Computed values

Eu₂BN₂I in R3̄m
functional: r2SCAN meta-GGA
magnitude of the Eu spin magnetic moment with spin-orbit coupling: 6.67 μB
net spin magnetisation including spin-orbit coupling: 13.96 μB per formula unit

RbTl₂ClF₂ in P2₁/m
functional: r²SCAN+rVV10 shifted to the HSE06 gap
refractive index n (λ → ∞): 1.91
high-frequency dielectric constant: 3.65
refractive index n (λ = 589 nm): 1.98
Δn (long-wavelength limit): 0.102
refractive-index anisotropy at 589 nm: 0.126
reciprocal dispersive power: 17

BaLaAuSeS₂ in Cmcm
functional: r²SCAN+rVV10
splitting of the top two valence bands: 0.03 eV

BaYAgS₃ in Cmcm
functional: r2SCAN meta-GGA
average QTAIM atomic volume of Ag: 19.0 Å3
average QTAIM atomic volume of Ba: 26.4 Å3
average QTAIM atomic volume of Y: 14.6 Å3
average QTAIM atomic volume of S: 28.9 Å3

Na2In2ZrS6 in C2/m
functional: HSE06 hybrid DFT
theoretical band-gap energy: 2.19 eV

Pd9InAl2 in P4/mmm
functional: r2SCAN meta-GGA
⟨q_Bader⟩(Pd): -0.48 e
⟨q_Bader⟩(In): 0.84 e
⟨q_Bader⟩(Al): 1.76 e

Cs₂NbI₅Br in I4mm
functional: r²SCAN+rVV10
antiferromagnetic transition temperature: 8.8 K
mean-field critical temperature: 21 K
Curie–Weiss θ: -21 K
energy width of the spin-wave spectrum: 11 meV

HfNbMo in I4mm
functional: r2SCAN meta-GGA
ΔHf: -0.05 eV atom⁻¹